Compound  System  Theory  Remark  log₁₀ of the elementary-step rate constant in s⁻¹ once the molecule has reached the bond, at 25 °C  log10 of the reaction rate per bond in s⁻¹ at 25 °C, in equilibrium with the gas at 1 bar
amorphous SiO2 with one OH group to six Si (modelled as Si36O75H6)  reaction Si-OH + H2S → Si-SH + H2O of one molecule with one Si-OH bond, at one 1.62 Å bond picked for a low product, with the attacked Si bonded to 4 O, and the leaving O to 1 H and 1 Si at an angle of 118° to the bond  transition-state theory on r²SCAN+rVV10  not checked against measurements; the glass is a bond-switching model; may be several orders of magnitude too high; no tunnelling or back reaction  -24.1  -24.1